Within PBE, B2 AgZn is found to have a N(E) within ~0.2 eV of EF of 0.245 states/eV per atom and a ⟨vF⟩ of 15.02 10⁵ m/s.
CSi7 (space group Amm2, No. 38) (ε = +1% along [010], all other strain components zero) was studied in PBE, where its N(E) within ~0.2 eV of EF equals 0.092 states/eV per atom.